Crystal & Symmetry & System & Method & Result \\
\hline
Pd₅PbSb & No. 123 & - & PBEsol & average DOS within approximately ±0.2 eV of the Fermi level 0.394 states/eV per atom \\
WMoRuNi & No. 25 & +0.8% strain applied along the [010] axis & LDA & average DOS within approximately ±0.2 eV of the Fermi level 0.975 states/eV per atom; average vF 3.455 10⁵ m/s \\